Calculated properties

CuY in Pm-3m, no. 221; SevenNet-0 (machine-learned potential); volume 21.0 Å³ per atom
C<sub>3</sub>Si<sub>3</sub>Sn<sub>2</sub> in Cm, no. 8, +0.75% uniaxial deformation along [001]; r2SCAN meta-GGA; volume 15.4 Å³ per atom